DFT results

Task: estimate the DD-RSH-CAM result for a substitutional Zn impurity at the C site in 4H-SiC (P6_3mc, no. 186) (on the 2b site with 4 Si neighbours at a mean 1.88 Å).
Answer: shortest Zn–C separation, defect charge +4 2.14 angstrom, Δr(Zn) from the lattice site, q = +4 1.31 angstrom, shortest Zn–Si separation, defect charge +3 2.23 angstrom, Δr(Zn) from the lattice site, q = +3 0.14 angstrom, shortest Zn–Si separation, defect charge +2 2.23 angstrom and Δr(Zn) from the lattice site, q = +2 0.10 angstrom